Computed values

Within GGA-PBE, SrCeO3 [P3m1, #156] (-2% biaxial strain in the (0001) plane) is found to have an a of 3.784 Å, a c of 6.209 Å, a crystal density of 5.945 g/cm3, a mean nearest-neighbour distance of 2.300 Å, a min. Ce–1NN distance of 2.169 Å and a largest Ce–ligand distance in the first coordination shell of 2.541 Å. As measured, unstrained SrCeO3 (perovskite, Pnma) has a density of 5.854 g/cm³ (from unit-cell volume).